Q: What does r2SCAN ΔSCF on r2SCAN+rVV10 geometries give for a Cl atom (in Cl3Hf; bonded to Hf, and to Zr of the surface; Cl-Hf 2.49 Å, Cl-surface Zr 2.81 Å) of the adsorbed product of the step HfCl4 → HfCl3* + Cl* on pristine monoclinic ZrO₂(1̄11) (at a coverage of 0.75/nm²) (remark: its lab check passed, but had no case like this; the product may have lower forms)?
A: The binding energy Eb of the chlorine 2p3/2 level with respect to the vacuum level of the surface without adsorbates (calibrated to one measured line) is 204.21 eV.

Task: estimate the HSE06-D3//r2SCAN+rVV10 result for the XeF₂/monoclinic HfO₂(1̄11) adsorption system, bare surface (molecular adsorption, coverage 0.76 nm⁻²) (remark: not checked against measurements; at best metastable, as a reacted form is lower in r2SCAN+rVV10).
Answer: adsorption energy, negative when adsorption is favourable -0.94 eV

Q: What does rev-vdW-DF2//r2SCAN+rVV10 give for the reaction Ir* + 3 Hhfac(g) → Ir(hfac)3(g) + 1.5 H2(g) at the added Ir atom (originally bonded to 3 Ir) on Ir(111) + adatom (surface area of 1.59 nm² per cell) (remark: not checked against measurements; its electronic state is in doubt)?
A: The energy change of the overall reaction per etched atom is -0.98 eV.

Task: estimate the LC-ωPBE-D3(BJ)/SMD//B3LYP-D4 with no outer waters result for the reaction of [TaO(OH)₃(H₂O)₂] with C₅H₈O₂ in water to give [Ta(C₅H₇O₂)(OH)₄] and 2 H₂O (ligand, in any protonation state: acetylacetonate) (remark: not checked against measurements, and ωB97M-V/SMD's mean absolute error on binding constants is 8.1 log units).
Answer: decadic logarithm of Keq at 25 °C 7.5

Q: What does r²SCAN give for WSi2 [I4/mmm] (C11b structure, in tension along [110], other stresses relaxed) (remark: not checked against measurements; approximate; only a few wavevectors were tested)?
A: The σ_true at first loss of stability (by phonon softening) is 34.5 GPa and the nominal tensile strain at the onset of instability is 11.0 %.

Task: estimate the transition-state theory on rev-vdW-DF2//r2SCAN+rVV10 result for the reaction [C2H3O2]* + Ru(tmm)(CO)3 → [C2H3O2]Ru(tmm)(CO)2* + CO (Ru(tmm)(CO)3 = tricarbonyl(trimethylenemethane)ruthenium) at a full inhibitor layer of acetic acid (bound by AcOH + OH* → C2H3O2* + H2O; 0.7 per nm²) on methyl-functionalized amorphous SiO₂ (model of SiOCH) with 2.8 Si-CH₃/nm² and 1.4 OH/nm² (supercell area 1.45 nm², p_gas = 10 Pa) (remark: not checked against measurements; an unconfirmed saddle; one patch of a glass that a learned potential made; the slab may have a lower form; with estimated vibrations).
Answer: common logarithm of the net per-site reaction rate in s⁻¹ at 150 °C, competition from other reactions ignored -20.2, common logarithm of the net per-site reaction rate in s⁻¹ at 250 °C, competition from other reactions ignored -16.4 and common logarithm of the net per-site reaction rate in s⁻¹ at 350 °C, competition from other reactions ignored -13.9

Q: What does r2SCAN on r2SCAN+rVV10 geometries give for a surface Ru atom (bonded to H and 9 Ru, and to C of the adsorbate; level with the adsorbate-free surface's top heavy atom) beside reacted tricarbonyl(2,3-dimethylbutadiene)ruthenium (split into C8H10O2Ru (on Ru) and CO (on Ru)) on bare Ru(0001) (coverage 0.99 per nm²) (remark: other products may be lower)?
A: The net Bader charge of the ruthenium atom in the ground state is 0.04 e and the Ru Bader charge (core-hole state, incl. hole charge) is -0.24 e.

Q: What does dielectric-dependent r2SCAN hybrid on r2SCAN geometries give for the 30-degree Shockley partial in cubic zinc sulfide [#216] (Burgers vector 1/6⟨112⟩, line along ⟨110⟩, glide plane (111), core structure: glide set, unreconstructed, dipole array with cores 18 Å apart) (remark: not checked against measurements)?
A: The average line energy of the S- and Zn-terminated dislocation cores, sum of core, elastic strain and fault terms is 0.352 eV/Å.

Q: What does r²SCAN give for wurtzite GaN with Zn on 16.7% of the cation sites and Zr on 16.7% of the cation sites ((0001) film at -2% biaxial strain, one quasi-random Ga32Zn8Zr8N48 cell) (remark: the same calculation in r2SCAN+rVV10 missed its lab check)?
A: The εxx^∞ (x ⊥ c) is 6.01 and the ε∞,∥ is 6.26.

Q: What does r2SCAN+rVV10 give for MoO2Cl2 adsorbed on a full inhibitor layer of isopropanol (bound by iPrOH + OH* → C3H7O* + H2O; 3.6 per nm²), less one molecule per cell, on a-Al₂O₃ slab with 7.2 surface OH per nm² (A = 1.11 nm² per cell) (remark: one patch of a glass that a learned potential made; the slab has a lower form)?
A: The d_min(O_molecule–H_surface) is 1.80 Å, the shortest Mo–O distance between the molecule and an inhibitor (Mo in the molecule, O in the inhibitor) is 2.13 Å, the elevation of the precursor's Mo above the highest non-hydrogen atom of the undisturbed layer is -0.3 Å and the q_Bader of the adsorbed molecule is -0.18 e.

Task: estimate the r2SCAN-D4//ωB97X-D3(BJ) result for the gas-phase dissociation TaCl(OEt) → TaCl + OEt (remark: not checked against measurements; a ground state's spin is unsure; a structure keeps a stray imaginary mode).
Answer: dissociation energy at 0 K 5.56 eV

Task: estimate the HSE06+rVV10 on r2SCAN+rVV10 geometries result for 1H-MoSe₂ monolayer, free-standing, with one top-side Se point vacancy and one Sb atom (at its adsorption site for approach from above, sheet supercell of 80 atoms).
Answer: energy of the highest occupied state referenced to the atom-side vacuum level -5.73 eV and E_LUMO vs. vacuum level on the side with the atom -5.17 eV

Task: estimate the r2SCAN + a Boltzmann size-effect model result for D022 TaNi3 [I4/mmm] ((100) top surface, current along [010], single crystal with fully diffuse surfaces) (remark: not checked against measurements; its bulk resistivity comes from a calculation that missed its lab check).
Answer: electrical resistivity at T = 295 K for a square cross-section interconnect line with 5 nm width 24.7 μΩ-cm, electrical resistivity at T = 295 K for a square cross-section interconnect line with 10 nm width 17.4 μΩ-cm and electrical resistivity at T = 295 K for a square cross-section interconnect line with 20 nm width 13.2 μΩ-cm

Q: What does RPBE give for MeSH adsorbed on bare NiAl(110) (coverage 1.08 per nm², intact) (remark: the same calculation in r2SCAN+rVV10 missed its lab check)?
A: The adsorption energy, negative when adsorption is favourable is -0.12 eV.

Task: estimate the PBEsol on r2SCAN geometries result for the intrinsic stacking fault (ISF) on (111) in cubic germanium [#227] (3% compressive strain normal to the plane, including the work done against the constant normal stress) (remark: not checked against measurements).
Answer: fault energy per unit area 89.4 mJ/m²

Task: estimate the vdW-DF2 result for TiCl4 adsorbed on bare Re(0001) (coverage 0.95 per nm², intact).
Answer: d_min(Ti_ads-Re_surf) 2.68 Å